{"compound": "Mg6SnZnSe8", "space_group": "C2/m", "system": "-2% biaxial strain in the (001) plane", "method": "GGA-PBE", "remark": "doubtful: the gap is so narrow that the bands may be inverted", "direction-averaged hole mass mh (harmonic mean) [m_e]": 0.604}
{"compound": "tetragonal PbTiO3", "space_group": "P4mm", "system": "uniaxially strained by +1.5% along [001]", "method": "GGA-PBE", "remark": "doubtful: it relaxed to a cell whose proportions differ from the given one's by over 8%", "direction-averaged hole mass mh (harmonic mean) [m_e]": 0.602, "strain energy per atom [meV atom⁻¹]": 0.275, "uniaxial normal stress (compression negative) [GPa]": 0.414}
{"compound": "Mg1 O3 Zn2", "space_group": "Cc", "system": "uniaxially strained by -3% along [001]", "method": "GGA-PBEsol", "direction-averaged hole mass mh (harmonic mean) [m_e]": 0.753, "strain energy per atom [meV atom⁻¹]": 3.931, "uniaxial normal stress (compression negative) [GPa]": -3.363}
{"compound": "C8 Si7 Sn1", "space_group": "Cm", "system": "uniaxial ε_[001] = -4.5%, ε⊥ = 0", "method": "GGA-PBE", "direction-averaged hole mass mh (harmonic mean) [m_e]": 1.583, "strain energy per atom [meV atom⁻¹]": 32.43, "uniaxial normal stress (compression negative) [GPa]": -21.14}
{"compound": "B-Ta2O5", "space_group": "C2/c", "system": "pressurized to 4 GPa", "method": "r²SCAN+rVV10", "remark": "doubtful", "direction-averaged hole mass mh (harmonic mean) [m_e]": 4.732}
{"compound": "Ga2 Ge2 O5", "space_group": "P-3m1", "method": "rVV10", "direction-averaged hole mass mh (harmonic mean) [m_e]": 1.016}
{"compound": "O4 Si1 Sn1", "space_group": "P2", "method": "GGA-PBE", "remark": "doubtful", "direction-averaged hole mass mh (harmonic mean) [m_e]": 5.411}
{"compound": "Cd3 Mg3 Se1 Te5", "space_group": "P3m1", "system": "+1.5% [11-20]/[1-100] shear strain", "method": "PBEsol+D3(BJ)", "direction-averaged hole mass mh (harmonic mean) [m_e]": 0.292}
{"compound": "Bi2 Ga1 In1 S6", "space_group": "P-6m2", "system": "uniaxially strained by +3% along [0001]", "method": "GGA-PBEsol", "direction-averaged hole mass mh (harmonic mean) [m_e]": 0.632, "strain energy per atom [meV atom⁻¹]": 3.437, "uniaxial normal stress (compression negative) [GPa]": 1.599}
{"compound": "HfZr2TiO8", "space_group": "Amm2", "method": "GGA-PBEsol", "remark": "doubtful", "direction-averaged hole mass mh (harmonic mean) [m_e]": 1.623}
{"compound": "Al1 Sb1", "space_group": "F-43m", "system": "+3% biaxial strain in (110), no Poisson relaxation", "method": "mBJ", "direction-averaged hole mass mh (harmonic mean) [m_e]": 0.200, "expt.": "unstrained Al1 Sb1 (zincblende, F-43m): hole mass = 0.4 m_e (300 K)"}
{"compound": "3C-SiC", "space_group": "F-43m", "system": "+1.5% biaxial strain in the (111) plane", "method": "GFN1-xTB (tight binding)", "direction-averaged hole mass mh (harmonic mean) [m_e]": 0.747, "strain energy per atom [meV atom⁻¹]": 7.590, "average of the two in-plane principal stresses (tension taken as positive) [GPa]": 7.020, "expt.": "unstrained SiC (3C, F-43m): hole mass = 0.45 m_e"}
{"compound": "Al2 Cl8 K1 Rb1", "space_group": "Cmmm", "method": "rVV10", "direction-averaged hole mass mh (harmonic mean) [m_e]": 3.131}
{"compound": "K2 Li1 S4 V1", "space_group": "Fddd", "method": "GGA-PBE", "direction-averaged hole mass mh (harmonic mean) [m_e]": 1.998}
{"compound": "Ge1 Mg1 O4 Sn2", "space_group": "Cm", "method": "MS2", "remark": "doubtful", "direction-averaged hole mass mh (harmonic mean) [m_e]": 2.433}
{"compound": "beta-Si3N4", "system": "+0.75% [11-20]/[1-100] shear strain", "method": "GFN1-xTB (tight binding)", "direction-averaged hole mass mh (harmonic mean) [m_e]": 1.702, "strain energy per atom [meV atom⁻¹]": 0.160, "shear stress [GPa]": 0.604}